First-principles data

Calculations on hexagonal Lu3NTe3 (P-62m) with DFT-LDA yield a calculated Eg of 0.00 eV. Calculations on cubic MnFeCoSn (F-43m) with optB88-vdW yield a calculated Eg of 0.00 eV.